Computed values

With r2SCAN+rVV10, we obtain for C₁₆H₁₆ClMnN₂O₃ (P2₁) a density-of-states mass of conduction electrons of 16 m_0, a conduction-band effective DOS at 300 K of 1.5e+21 per cm³, a separation between the lowest conduction band and the next one of the same spin of 0.15 eV, a hole density-of-states effective mass of 18 m_0, a N_V (300 K) of 1.8e+21 per cm³ and an E(VB) − E(VB−1) in the spin channel of the valence-band maximum of 0.39 eV.